Computed values

* Ag2CsKS4Zr [P2], biaxially strained by +2.4% in the (010) plane: DFT-PBEsol (remark: without LO-TO splitting) top zone-centre optical mode 369 cm⁻¹
* MoVP [P-62m]: MACE-MPA-0 (machine-learned potential) (remark: without LO-TO splitting) top zone-centre optical mode 433 cm⁻¹
* Li2HgTe2 [I4/mmm]: PBEsol+D3(BJ) (remark: without LO-TO splitting) top zone-centre optical mode 245 cm⁻¹
* AsIn4PSb2 [R3m]: DFT-r2SCAN (remark: without LO-TO splitting) top zone-centre optical mode 300 cm⁻¹
* AlZr2 [P-62m]: DFT-r2SCAN (remark: without LO-TO splitting) top zone-centre optical mode 337 cm⁻¹
* Ag2In2SSe3 [Pm]: DFT-PBEsol (remark: without LO-TO splitting) top zone-centre optical mode 332 cm⁻¹
* AlGaSr2 [R3m]: optB88-vdW (remark: doubtful: differences from other cells or methods may come from unequal k-meshes, smearings or other settings; without LO-TO splitting) top zone-centre optical mode 295 cm⁻¹
* MoS6V2 [R-3]: rVV10 (remark: without LO-TO splitting) top zone-centre optical mode 414 cm⁻¹
* CaS3 [Aea2], -2.25% biaxial strain parallel to (001), zero out-of-plane strain: GAM (remark: without LO-TO splitting) top zone-centre optical mode 547 cm⁻¹
* N3OS2Y6 [C2/m], fixed Sc6N3S2O cell: SevenNet-l3i5 (machine-learned potential) (remark: without LO-TO splitting) top zone-centre optical mode 600 cm⁻¹
* CaSi2Zn2 [I4/mmm]: DFT-HSE06 (remark: without LO-TO splitting) top zone-centre optical mode 459 cm⁻¹
* LuO2 [P-1], fixed LaO2 cell: DFT-r2SCAN (remark: doubtful: a control may not isolate what it is meant to, or may not be quite as described; without LO-TO splitting) top zone-centre optical mode 1110 cm⁻¹